{"compound": "BaMgSe2", "space_group": "#63", "method": "DFT (LDA)", "CBM effective mass [m_e]": 0.42}
{"compound": "AlPtV6", "space_group": "#200", "method": "PET-MAD-S 1.6 (machine-learned potential)", "volume per atom [Å³ per atom]": 14}
{"compound": "CHf2N3Zr2", "space_group": "#65", "method": "GAM", "mean density of states in a window of roughly ±0.2 eV centred on E_F [states/eV per atom]": 0.265}
{"compound": "SbSn7", "space_group": "#121", "system": "at the lattice parameters of Sn7Ge", "method": "DFT-r2SCAN", "remark": "without LO-TO splitting", "highest-frequency Γ mode without LO–TO splitting [cm^-1]": 148}
{"compound": "Ag2GaZn", "space_group": "#65", "method": "MACE-MPA-0 (machine-learned potential)", "volume per atom [Å³ per atom]": 17}
{"compound": "Sr3As2", "space_group": "P-3m1", "method": "DFT-PBEsol", "c13 [GPa]": 29.57, "c33 [GPa]": 33.81, "c44 [GPa]": 28.81, "Voigt-Reuss-Hill Poisson ratio ν_VRH": 0.293, "polycrystalline longitudinal sound velocity [km/s]": 3.694, "polycrystalline shear wave velocity [km/s]": 2.000}
{"compound": "molybdenum tetraphosphide (MoP4)", "space_group": "#15", "method": "optB88-vdW", "mean density of states in a window of roughly ±0.2 eV centred on E_F [states/eV per atom]": 0.097}
{"compound": "Fe3Ge", "space_group": "Pm-3m", "system": "-0.8% biaxial strain in the (001) plane", "method": "DFT-r2SCAN", "ρ_calc [g/cm^3]": 8.145, "mean nearest-neighbor separation [Å]": 2.571, "shortest center-to-vertex distance in the Fe coordination polyhedron [Å]": 2.571, "maximum first-shell Fe–neighbour separation r_max [Å]": 2.595, "lattice strain Δd/d_0 of the (001) planes [%]": 0.995}